We ran r2SCAN+rVV10 on cubic Fr4Br3Cl (Pm-3m, no. 221) (remark: without LO-TO splitting) and found that its maximum zone-center phonon frequency (no LO-TO splitting) is 81 cm^-1.